Q: What does r²SCAN give for TaCaO$_{2}$N in #9?
A: The net magnetization is 0.00 μB/atom.

Q: What does r2SCAN, averaged at 300 K give for Lu$_{2}$O$_{2}$ICl in #99?
A: The mean hole effective mass m$_{h}$* is 0.70 m0.

Q: What does r²SCAN give for RbZr$_{2}$As$_{3}$O$_{12}$ in #167?
A: The formation energy per atom is -2.29 eV/atom.

Q: What does GGA-PBEsol give for AlNi$_{2}$KO$_{6}$ in #162?
A: The mean atomic volume is 13.0 Å³ per atom.

Task: estimate the r2SCAN+rVV10 result for AlNaS$_{2}$ in #33.
Answer: formation energy per atom -1.41 eV/atom

Task: estimate the strained cells' levels (r2SCAN, without spin-orbit coupling) result for TeO3 in R-3c (temperature: 300, bands: hse06, carriers: holes, doping: 19).
Answer: deformation potential constant for holes 1.2 eV

Q: What does r2SCAN+rVV10 give for In$_{5}$TlS$_{6}$ in #11?
A: The density is 5.36 g/cm3, the E$_{hull}$ (compound itself excluded from the hull) is 0 meV atom⁻¹ and the cohesive energy is 3.55 eV/atom.

Q: What does a learned potential, quasi-harmonic to first order, on a structure that the potential relaxed and DFT didn't give for double perovskite MoCoBa$_{2}$O$_{6}$?
A: The axial thermal expansivity (1/c)(dc/dT) at room temperature from an ML potential is 10.1 ×10⁻⁶ K⁻¹.

Q: What does r²SCAN give for Pt3Sb2 in Ibam?
A: The mean atomic volume is 19.3 Å³ per atom.

Q: What does HSE06 give for CdLiPS$_{4}$ in #82?
A: The calculated energy band gap is 3.93 eV.

Q: What does GGA-PBEsol give for PtBiBr in #129?
A: The ω$_{ln}$ is 6.9 meV, the London penetration depth λ$_{L}$ in the clean limit is 71 nm, the clean-limit coherence length is 401 nm, the superconducting gap anisotropy on the Fermi surface is 88 % and the λ × mean-squared phonon energy is 42 meV².

Q: What does r2SCAN+rVV10 give for BiHg$_{2}$Ba in #225?
A: The spectral width of the hyperbolic region is 0.00 eV, the C* value in CIELAB colour space is 5, the L* value is 80, the CIELAB a* is 1, the b* component in CIE L*a*b* color space is -5 and the lowest principal plasma energy is 4.84 eV.

Q: What does r2SCAN+rVV10 give for Hf$_{8}$Ca$_{3}$Li$_{2}$N$_{12}$ in #166?
A: The formation energy per atom is -1.83 eV/atom.

Task: estimate the HSE06 result for Ca6Ge2Se3S5 in Pm.
Answer: calculated energy band gap 1.32 eV

Task: estimate the r2SCAN, of the electrons alone, at long wavelengths result for Na$_{2}$CO$_{3}$ in #9.
Answer: refr. index 1.507 and birefringence magnitude 0.142
Experimentally, Na2CO3 (phase not stated) has a refractive index of 1.535 (single listed value).

Task: estimate the GGA-PBEsol result for Ba(SCN)2 in Pnnm.
Answer: net magnetization 0.00 μB/atom

Task: estimate the DD-RSH-CAM with spin-orbit coupling result for InH$_{6}$P$_{3}$O$_{6}$ in #148.
Answer: calculated energy band gap 8.94 eV

Q: What does r²SCAN give for Al$_{2}$Th$_{2}$B$_{9}$ in #139?
A: The formation energy per atom is -0.46 eV/atom.

Q: What does r²SCAN give for Ni$_{2}$CoUB$_{2}$ in #65?
A: The net magnetization is 0.64 μB/atom.

Q: What does r²SCAN give for LuNa$_{3}$Sb$_{2}$F$_{12}$ in #7?
A: The density is 5.11 g/cm3, the E$_{hull}$ (compound itself excluded from the hull) is 41 meV atom⁻¹ and the cohesive energy is 4.36 eV/atom.

Q: What does r²SCAN give for PbPd$_{4}$Mg$_{3}$ in #229?
A: The calculated energy band gap is 0.00 eV.

Q: What does r2SCAN+rVV10 give for RbCaCl3 in Pm-3m?
A: The density is 2.54 g/cm3, the E$_{hull}$ (compound itself excluded from the hull) is 22 meV atom⁻¹ and the cohesive energy is 4.02 eV/atom.

Task: estimate the optB86b-vdW result for IrI2F2 in Cmmm.
Answer: formation energy per atom -0.90 eV/atom

Q: What does r²SCAN give for KNa2NbO4 in I-42m?
A: The formation energy per atom is -2.42 eV/atom.